Simulation summary

compound & symmetry & case & theory & remark & result \\
\hline
hafnium titanium nitride HfTi4N5 & #87 & +3% axial strain in the [001] direction & r2SCAN & - & density of states within about 0.2 eV of the Fermi energy 0.424 states/eV per atom; strain energy 13.78 meV per atom; axial stress under uniaxial loading (tensile positive) 14.59 GPa \\
cadmium tin oxide CdSnO2 & #129 & - & revPBE & - & density of states within about 0.2 eV of the Fermi energy 0.185 states/eV per atom \\
GaAl2AsSb2 & #8 & - & HSE06@PBE & - & calculated direct gap Eg,dir 1.594 eV \\
cubic CsPbF3 & Pm-3m & +0.75% biaxial strain in the (001) plane & PBE+D3(BJ) & - & strain energy 0.449 meV per atom; average in-plane stress (tensile positive) 0.692 GPa \\
lead zirconium titanium oxide Pb2ZrTiO6 & #99 & - & PBEsol & - & relative energy vs. the Amm2 polymorph -7.65 meV per atom \\
NbMo3Se2Te6 & #44 & - & rVV10 & doubtful & density of states within about 0.4 eV of the Fermi energy 0.336 states/eV per atom \\
MoTe2 & - & sheet, -1% biaxial strain in its plane & PBE & - & CBM depth below vacuum 3.66 eV \\
tetragonal rutile VO2 & - & ferromagnetic & PBE & - & density of states within about 0.4 eV of the Fermi energy 0.544 states/eV per atom; spin polarisation in the vicinity of the Fermi level 85.33 %; largest local magnetic moment (spin contribution) 1.051 μB \\
potassium zinc mercury bromide K2ZnHgBr6 & #123 & at 4.5 GPa & AM05 & - & density of states within about 0.2 eV of the Fermi energy 0.037 states/eV per atom \\
rubidium potassium chromium fluoride Rb3KCr2F12 & #115 & - & PBE+U & - & volume per atom 18.0 A^3/atom \\
scandium tantalum oxide ScTaO4 & #65 & in the VTaO4 lattice & HSE03 & - & calculated direct gap Eg,dir 3.941 eV \\
barium strontium zirconium oxide BaSrZr2O6 & #38 & - & PBEsol & - & average electron effective mass 0.51 m_e \\